* adsorbate-free Ge(001)-(2×1), reaction P(SiH3)3(g) → P(SiH3)2* + SiH3* (dissociative adsorption; the two halves go to facing atoms of two dimer rows) at whichever two nearby dimer atoms give the lowest path (bare Ge and bare Ge), 2.56 nm² cell: r2SCAN+rVV10 P-Ge bond length of the newly formed bond in the product 2.36 angstrom, Si-Ge bond length of the newly formed bond in the product 2.39 angstrom